DFT results

Within rev-vdW-DF2, SiBr$_{3}$CH$_{3}$ adsorbed on the Si-terminated Mo$_{3}$Si(110) surface (remark: an adsorbed state has a lower form, perhaps behind a barrier) is found to have a closest Br(ads)–Mo(surf) contact of 2.97 Å, a C-H bond length of the adsorbed species of 1.10 Å, a C-Si bond length of the adsorbed species of 1.85 Å and a maximum Si-Br bond length within the adsorbate of 2.27 Å.
Within RPBE, atomic Br adsorbed on bare Mo(110) (coverage 0.89 per nm²) is found to have a shortest bond length between an Br atom of the adsorbate and an Mo atom of the surface of 2.68 Å.